crystal	space group	method	remark	result
MnSb(10-10) (P6_3/mmc) on a MgO(100) (Fm-3m) substrate	-	r2SCAN+rVV10 with HSE06 band edges	this method failed a lab check: a barrier's change between two metals on one substrate	electron barrier 4.64 eV; hole barrier 2.05 eV
InGaP2(100) (P-4m2) [zincblende (110)]/CuGaSe2(110) (I-42d) interface	-	r2SCAN+rVV10	-	work of separation 1.49 J/m²; shortest distance across 2.21 Å; interface dipole 0.0742 eV
In0.25Al0.75As0.375P0.625/ZnS0.4375Te0.5625 on GaAs(110)	-	HSE06 with spin–orbit coupling	this method failed a lab check: barrier for electrons	electron barrier from the first layer into the second 0.256 eV
Ga2O3(0001) (R-3c)/MoS2(0001) (P6_3/mmc) interface	-	r2SCAN+rVV10	-	work of separation 0.484 J/m²; shortest distance across 2.72 Å; interface dipole 0.660 eV
Cmcm NiB(110) on P21/c HfO2(111)	-	r2SCAN+rVV10	-	shortest distance across 1.88 Å; interface dipole 0.728 eV
CoSn2(110) (I4/mcm)/MgSb2O6(101) (P4_2/mnm) interface, fit 2	-	r2SCAN+rVV10	this method failed a lab check: work of separation	work of separation 1.36 J/m²
Ga8Be3GeSi2B2As16	P-4	r2SCAN	-	formation energy -0.30 eV/atom
Li3PO4(110) (Pnma)/ZnSiN2(100) (Pna2_1) interface, fit 4	-	r2SCAN+rVV10	-	work of separation 1.21 J/m²; shortest distance across 1.76 Å; interface dipole -2.03 eV